Computed values

Q: What does r²SCAN give for an In atom (neighbours O at 2.02, 2.09, 2.11, 2.17 and 2.22 Å; nearest metal Zn at 3.04 Å; 4.54 Å from the defect) at interstitial H (charge 0; as H on metal; nearest metals Zn at 1.7 Å, Zn at 1.9 Å, In at 2.7 Å, Ga at 2.9 Å and Ga at 3.1 Å) in amorphous InGaZnO4 (cooled at 270 K/ps) (remark: a learned potential made the glass; the structure isn't a minimum in HSE06; this form is never the stable one in HSE06)?
A: The local s spin magnetization inside the PAW sphere is -0.001 electrons, the p component of the local spin magnetization in the PAW sphere is 0.000 electrons and the local d spin magnetization in the PAW sphere is 0.001 electrons.